Crystal & Space group & Case & Functional & Remark & Result \\
\hline
H6 K2 Ni1 Pd1 & P-3m1, no. 164 & substitutional aluminum impurity at the nickel site, on 1 of 6 sublattice sites & r2SCAN meta-GGA & doubtful & net spin moment of the cell 0.868 μB; largest spin moment on one atom 0.224 μB \\
orthorhombic lanthanum yttrium oxide(100) slab & Pnma, no. 62 & 12.1 Å thick layer & HSE06 hybrid DFT & - & surface energy 1.03 J/m² \\
Ba3Fe2PbO9 & P-3m1 & - & r2SCAN meta-GGA & doubtful & spin polarisation near the Fermi level 71.29 % \\
La5TlS4 & I4/m & - & SOGGA & - & computed band gap 0.00 eV \\
B3NPAs & Cm & - & DFT (PBEsol) & - & lowest optical phonon at the zone centre (negative if imaginary) 140.6 cm⁻¹ \\
ordered Ga0.5Al0.5As(100) slab & Imm2, no. 44 & 5.6 Å thick layer & r2SCAN meta-GGA & - & mean distance to the nearest neighbour 2.410 Å; distance between the film's outermost nuclei 6.506 Å; shortest distance between two atoms 2.354 Å \\
Ba1 Ni1 P2 V1 & I-4m2, no. 119 & - & r2SCAN meta-GGA & - & magnetic moment 0.21 μB per atom \\
Al4 As1 Cd1 P2 Sb1 Se1 & Pm, no. 6 & - & PET-OMAD-S (machine-learned potential) & - & formation energy -0.42 eV per atom \\
Cd1 Se4 Sn3(10-10) slab & R-3m, no. 166 & 3.6 Å thick layer & PET-OMAD-S (machine-learned potential) & - & surface energy 0.41 J/m² \\
Ag1 Pd2 Sr2 & P4/mbm, no. 127 & substitutional platinum impurity at the palladium site, on 1 of 12 sublattice sites & HSEsol & - & density of states within about 0.4 eV of the Fermi level 0.379 states/eV per atom \\
Au2 Sb2 Sn1 & R-3m, no. 166 & - & MS-B86bl & - & density of states within about 0.2 eV of the Fermi level 0.479 states/eV per atom \\
ferroferric oxide & I41/amd, no. 141 & substitutional iridium impurity at the iron site (6-fold site), on 1 of 12 sublattice sites & DFT (PBEsol) & - & substitution energy 4.58 eV \\
B1 Hf1 Rh3 & Pm-3m, no. 221 & neutral boron-site vacancy, 35 atoms per supercell & sX-LDA & doubtful: the moment doesn't fit the electron count, so bands are partly filled on this k-mesh & computed gap between filled and empty levels 0.000 eV; net spin moment of the cell 3.238 μB; largest spin moment on one atom 0.388 μB \\
Ti4C2SSe & P-6m2 & - & DFT (PBEsol) & - & bulk modulus 186 GPa \\
As1 Np1 Te1(100) slab & P4/nmm, no. 129 & 8.1 Å thick layer & DFT (PBEsol) & - & mean distance to the nearest neighbour 2.865 Å; distance between the film's outermost nuclei 6.709 Å; shortest distance between two atoms 2.692 Å \\
lautite (CuAsS) & - & - & HSE12s & - & density of states within about 0.4 eV of the Fermi level 0.012 states/eV per atom \\